| Crystal | Symmetry | System | Functional | Remark | Net spin moment of the cell [μB] | Largest spin moment on one atom [μB] |
|---|---|---|---|---|---|---|
| In7P3As4 | R3, no. 146 | Ge substitutional on As (site 2 of 2), substituted fraction x = 1/8 | TM | doubtful | 0.245 | 0.036 |